Computed values

Task: estimate the r2SCAN result for a freestanding [0001]-oriented nanowire, 1.25 nm in diameter, of Pd2Al3 [P-3m1, trigonal] (40 atoms per unit cell, composition Al24Pd16).
Answer: average change in bond distances from the unrelaxed bulk cut to the optimized geometry -1.1 % and maximum transverse internuclear separation d_max in the wire 11.9 angstrom

Q: What does r2SCAN give for a free-standing 1.06 nm diameter [2-1-10] nanowire of Cu2Al3 [P-3m1] (25 atoms per repeat, as Al15Cu10) (remark: magnetic here, unlike the bulk, perhaps spuriously; not relaxed again in its lowest spin state)?
A: The average change in bond distances from the unrelaxed bulk cut to the optimized geometry is -0.6 % and the maximum transverse internuclear separation d_max in the wire is 10.0 angstrom.